Calculated properties

| Compound | Symmetry | System | Theory | Remark | Result |
|---|---|---|---|---|---|
| NbTiC2 | P4/mmm, no. 123 | (100) surface plane, terminated by a half-occupied layer of NbC over TiC | r2SCAN meta-GGA | - | vacuum work function 3.50 eV |
| Ni7Fe5 | C2/m, no. 12 | (312) surface plane, terminated by Ni7Fe5 over Ni7Fe5 | r2SCAN meta-GGA | - | outward displacement of the outermost Fe atoms relative to the slab centre 0.05 Å; outward displacement of the outermost Ni atoms relative to the slab centre -0.07 Å |
| zinc-blende GaAs | F-43m | C on Ga's site, in the growth that favours it most | r2SCAN with HSE06 band edges | - | midgap formation energy 4.01 eV |
| baddeleyite (ZrO2) | - | magnesium substituting for zirconium complexed with lanthanum substituting for zirconium | r2SCAN meta-GGA | the host may rearrange around La_Zr–Mg_Zr(-1) | binding energy of the complex ((La_{Zr}-Mg_{Zr})⁻ formed from La_{Zr}⁻ + Mg_{Zr}⁰, > 0 is attractive) 0.95 eV |
| BiGa2Al(BO3)4 | C2 | neutral Ga vacancy, Ga-rich | r2SCAN meta-GGA | - | E_form 10.11 eV |
| Ta4WMn | P4/mmm | (001) surface, ending in half a plane of Mn over Ta | r2SCAN meta-GGA | - | outward displacement of the outermost Mn atoms relative to the slab centre -0.34 Å |
| V2SnSrO8 | C2/c, no. 15 | molybdenum substituting for vanadium | r2SCAN with HSE06 band edges | - | zero-phonon line for hole capture in charge state 0 4.05 eV; lattice relaxation energy for hole capture by the 0 charge state 0.67 eV; ⟨ħω⟩ (h⁺ capture, initial q = 0) 86 meV; lower bound to the Huang-Rhys S factor for hole capture at a centre in charge state 0 7.8; classical NMP hole-capture barrier (initial charge state 0) 4.23 eV; peak photon energy emitted if hole capture by the 0 charge state is radiative 3.37 eV |
| KRbS | Pnma, no. 62 | phosphorus substituting for sulfur | HSE06 hybrid DFT | - | charge-state transition level (2+/0) referenced to the VBM 0.93 eV; charge-state transition level (2+/0) under the CBM 2.48 eV; charge-state transition level (0/-) referenced to the VBM 2.13 eV; charge-state transition level (0/-) under the CBM 1.28 eV |
| WBi6O12 | R-3, no. 148 | hydrogen at an interstitial site | DD-RSH-CAM | - | charge-state transition level (+/0) referenced to the VBM 3.16 eV; charge-state transition level (+/0) under the CBM 0.67 eV; charge-state transition level (0/-) referenced to the VBM 3.61 eV; charge-state transition level (0/-) under the CBM 0.23 eV |
| rock-salt YN | Fm-3m | Zr on Y's site, in the growth that favours it most | r2SCAN with HSE06 band edges | further charges may be stable; Its formation energy is below zero at every Fermi level, so either the crystal takes up this defect in bulk, or a competing phase that would limit it isn't listed | E_f(q = +1, E_F = E_VBM) -1.44 eV; E_f(q = 0, E_F = E_VBM) -0.34 eV |
| W2InScO8 | P-3m1, no. 164 | (0001) surface plane, terminated by a half-occupied layer of In over O, from the bulk band edges | HSE06 hybrid DFT | - | E_vac − E_CBM 3.29 eV |
| ZrSc3N4 | Cmmm, no. 65 | (201) surface plane, terminated by ZrSc3N4 over ZrSc3N4 | r2SCAN meta-GGA | - | azimuthally averaged tensile surface stress 3.0 N/m |